## trigonal Sn₂As₂Te₅ in P3̄m1, no. 164
HSE06 + SOC results
ni(300 K): 5.6e+17 cm⁻³
ni(600 K): 1e+19 cm⁻³
ni(900 K): 3.7e+19 cm⁻³